Simulation summary

Sn3Nb2 (space group #64) was studied in PET-OMat-S (machine-learned potential), where its lowest optical phonon frequency at Γ (imaginary shown as negative) equals 49.68 cm^-1.
O at the P position (site 3 of 5) in Nb7TaP8 (space group #35) (x_O = 6.25%) was studied in TM, where its density of electronic states g(E) within roughly 0.4 eV on either side of the Fermi level equals 0.291 states/eV per atom.
Within r2SCAN meta-GGA, Ir4Sb4TeS3 (space group #146) is found to have an average electron effective mass of 0.63 m_0.
Within DFT (PBEsol), a film, in (110) orientation, of GaFeV (around 10 angstroms thick, outermost gallium swapped out for zinc) is found to have a total magnetic moment per atom of 0.0 μ_B/atom.
Within DFT (PBEsol), the (11-20) surface plane of Al4NiCo2 (space group #160) (d_slab = 4.1 Å) is found to have a γ_surf of 1.9 J m⁻².
A film, in (100) orientation, of Zn2Rh2Mg (~14 Å thick, indexed on the ordered crystal's axes) was studied in HSE06 hybrid DFT, where its electron work function equals 4.1 eV.
CoRh2Ru (space group #123) was studied in r2SCAN meta-GGA, where its density of electronic states g(E) within roughly 0.4 eV on either side of the Fermi level equals 0.989 states/eV per atom, its spin polarization around the Fermi energy equals -24.15 % and its maximum local spin moment equals 2.186 Bohr magnetons.
Ag5IrSc6 (space group #65) was studied in DFT (PBEsol), where its bulk modulus B equals 101 GPa.
Ag2NiPd3V6 (space group #12) was studied in DFT (PBEsol), where its aggregate compressional wave velocity VP equals 5.779 km s⁻¹, its polycrystalline transverse sound velocity equals 2.966 km s⁻¹ and its elastic Debye temperature θD equals 413.9 K.
The (11-20) surface plane of AuCaSb (space group #186) (d_slab = 9.3 Å) was studied in rVV10 (remark: doubtful: it includes the strain energy of another functional's geometry), where its γ_surf equals 0.8 J m⁻².
Mn at the Co position in Co4IrNb (space group #216) (sublattice concentration 1/16) was studied in HISS (remark: doubtful: the cell isn't fully relaxed), where its density of electronic states g(E) within roughly 0.4 eV on either side of the Fermi level equals 0.344 states/eV per atom, its spin polarization around the Fermi energy equals -13.80 %, its net spin magnetic moment per cell equals 33.03 Bohr magnetons and its maximum local spin moment equals 3.872 Bohr magnetons.
Pt10TiZr (space group #12) was studied in r2SCAN meta-GGA, where its average bond length from Ti to its 12 closest atoms equals 2.775 Å and its average bond length from Zr to its 12 closest atoms equals 2.801 Å.
Within r2SCAN meta-GGA, Ti at the Zr position in AgRh2Zr2 (space group #127) (sublattice concentration 1/12) is found to have a cell parameter a of 7.516 Å, a unit-cell edge length c of 3.178 Å, an average bond length at the dopant site (6 nearest neighbors) of 2.645 Å and a lattice volume change on a per-atom basis of -1.093 %.
Within PET-MAD-S 1.6 (machine-learned potential), the (110) surface plane of Cs5HF4 (space group #87) (d_slab = 20.1 Å) is found to have a γ_surf of 0.2 J m⁻².
Within r2SCAN meta-GGA, TaAgCu2SSe3 (space group #8) is found to have a directionally averaged hole effective mass (harmonic mean) of 0.711 m_0, a G_VRH of 18.32 GPa, a polycrystalline Young's modulus (Hill) of 46.27 GPa, a ΔH_mix relative to Ag3TaSSe3 (R3m) and Cu3TaSSe3 (R3m) of -7.832 meV/atom, a Poisson's ratio (Voigt–Reuss–Hill average) of 0.263 and an aggregate compressional wave velocity VP of 3.129 km s⁻¹.
TaNbO5 (space group Pmc21) was studied in LAK (remark: doubtful: it includes the strain energy of another functional's geometry), where its ΔHf equals -2.9 eV atom⁻¹.
Within MACE-MPA-0 (machine-learned potential), Mn3Nb2Ge (space group #194) is found to have a G_VRH of 60.97 GPa, a polycrystalline Young's modulus (Hill) of 162.6 GPa, an elastic stiffness constant C11 of 281.7 GPa, an elastic stiffness constant C12 of 150.1 GPa, an elastic stiffness constant C13 of 103.9 GPa and an elastic stiffness constant C33 of 216.1 GPa.
Within optPBE-vdW, RhY2Mg (space group #123) is found to have a density of electronic states g(E) within roughly 0.4 eV on either side of the Fermi level of 0.799 states/eV per atom.
Ta2Sc4BC3 (space group #1) was studied in r2SCAN meta-GGA, where its bulk modulus B equals 136 GPa.
The (100) surface plane of NbRbCs2OF5 (space group #107) (d_slab = 6.6 Å) was studied in HSE06 hybrid DFT (remark: doubtful: the average over energy may be far from the value at the Fermi level itself, and can even change the other way), where its density of electronic states g(E) within roughly 0.2 eV on either side of the Fermi level equals 0.722 states/eV per atom.
Within DFT (PBEsol), Ag substituting for Au in A15 Ta3Au (space group Pm-3n) (1 in 8) is found to have a density of electronic states g(E) within roughly 0.4 eV on either side of the Fermi level of 1.107 states/eV per atom.
Within SevenNet-l3i5 (machine-learned potential), Re at the Ta position (next to 3 N and 3 O) in TaNO (space group #12) (sublattice concentration 1/12) is found to have a substitution energy E_sub of 4.7 eV.
Within MACE-MPA-0 (machine-learned potential), NbTa3Hf4N4 (space group #107) is found to have a G_VRH of 110.6 GPa, a polycrystalline Young's modulus (Hill) of 290.0 GPa, a highest Gamma-point phonon wavenumber of the calculated cell of 551.9 cm^-1, a ΔH_mix relative to HfNbN (P4/nmm) and HfTaN (P4/nmm) of 0.556 meV/atom, a Poisson's ratio (Voigt–Reuss–Hill average) of 0.312 and an aggregate compressional wave velocity VP of 5.374 km s⁻¹.
The (11-20) surface of NaLiBe2As2 (space group P-3m1) (5.7 Å film) was studied in TPSS, where its valence band maximum below the vacuum level equals 4.6 eV.